{"formula": "Mg2Be2STe3", "sg": "P-4m2", "xc": "PBEsol+D3", "remark": "doubtful", "hole effective mass (harmonic mean over directions) [m_0]": 0.534}
{"formula": "MoWTiTa", "sg": "F-43m", "xc": "DFT-PBEsol", "room-temperature resistivity [μΩ-cm]": 11.6}
{"formula": "Al2MgSe4", "sg": "I-42m", "xc": "PET-OMat-S+D3(BJ) (machine-learned potential)", "lowest optical-branch frequency at the BZ center (negative for an imaginary mode) [cm-1]": 84.09, "average lattice thermal conductivity at 300 K [W/m·K]": 10.13, "phonon thermal conductivity κph in the plane normal to c at 300 K [W/m·K]": 12.27, "c-axis phonon thermal conductivity κph at T = 300 K [W/m·K]": 5.840, "average κL at 300 K (isotopically pure) [W/m·K]": 10.67}
{"formula": "PdTa", "sg": "P4/mmm", "xc": "PET-OMAD-S (machine-learned potential)", "atomic volume [Å³/atom]": 15.7}